Simulation summary

## RbKNaBi (P6<sub>3</sub>mc, #186)
DFT-PBEsol results
volume: 40.6 Å³/atom

## Ba4Cu4TeSSe4 (P-1, #2)
DFT (r2SCAN) results
formation energy: -1.29 eV/atom

## MgTi<sub>3</sub>Co<sub>4</sub> (R-3m, #166)
EAM (force field) results
shear modulus (Hill average): 25.55 GPa
Young's modulus (Hill average): 71.73 GPa
elastic constant C11: 204.3 GPa
elastic constant C12: 98.88 GPa
elastic constant C13: 77.03 GPa
elastic constant C33: 204.3 GPa

## Cd<sub>3</sub>S<sub>2</sub>Te (Cc, #9)
MACE-MPA-0+D3(BJ) (machine-learned potential) results
formation energy: -0.55 eV/atom

## MnAu<sub>2</sub>Sn (Fm-3m, #225)
DFT (LDA) results
formation energy: 0.11 eV/atom

## Mg2Be3Se4Te (Imm2)
hybrid DFT (HSE06) results
formation energy: -0.96 eV/atom

## wurtzite GeC (P63mc), -2.25% biaxial strain in the (0001) plane
GW (G0W0 from PBE) results
calculated smallest direct gap: 4.550 eV

## InAl<sub>2</sub>B<sub>2</sub>Sb<sub>4</sub>As (Imm2, #44)
DFT-PBEsol results
remark: doubtful: the gap is so narrow that the bands may be inverted
hole mass (harmonic mean over directions): 0.152 m_e

## lithium ruthenate (Li<sub>2</sub>RuO<sub>3</sub>) (C2/c, #15), C2 ordering, 56% unlike pairs
MACE-MPA-0 (machine-learned potential) results
formation energy: -1.62 eV/atom

## Zn<sub>6</sub>Hg<sub>2</sub>S<sub>6</sub>TeSe (Imm2, #44), under biaxial strain of +0.8% in the (001) plane
DFT (r2SCAN) results
volume: 22.7 Å³/atom

## UFe4C4 (I4/m, #87)
SevenNet-l3i5 (machine-learned potential) results
remark: without LO-TO splitting
highest zone-center phonon: 624 cm-1

## TiMo3S2Te6 (P3m1)
DFT (LDA) results
density of states within about 0.4 eV of the Fermi level: 0.331 states/eV per atom

## LiTaO2 (P63/mmc)
DFT-PBEsol results
calculated band gap: 1.90 eV

## SrCoCuZn (R3m, #160), keeping the SrPdCuZn lattice
DFT-PBEsol results
magnetic moment: 0.15 μB/atom

## Gd2BiO2 (I4/mmm)
EV93 results
magnetic moment: 2.79 μB/atom

## Rb2Ga2As2O (C2/m)
DFT (r2SCAN) results
remark: doubtful
hole mass (harmonic mean over directions): 0.404 m_e